Computed values

| Compound | Case | Method | Remark | Result |
|---|---|---|---|---|
| M-phase (P21/c) ZrO2 (-111) film with 5 layers of metal ions and vacuum on both sides | H2O adsorbed on both faces, 5 per 44 Å² on each | LDA on r2SCAN+rVV10 geometries | not checked against measurements | energy measured from the monoclinic (P21/c) bulk and a reservoir of free H2O at 0 K -349.9 meV per cation |
| unsupported (110) nanosheet comprising 4 cationic layers of t-Hf0.5Zr0.5O2 (P42/nmc) | cations ordered in alternating Hf and Zr planes, 2 H2O added to each face of the 26 Å² surface cell, Miller indices for a 3.6 × 3.6 × 5.2 Å cell | one-shot HSE06 on r2SCAN+rVV10 orbitals and geometries | not checked against measurements | energy measured from the monoclinic (P21/c) bulk and a reservoir of free H2O at 0 K 75.7 meV per cation; energy of the uncleaved crystal above the bulk monoclinic phase (space group P21/c) 125.9 meV per cation |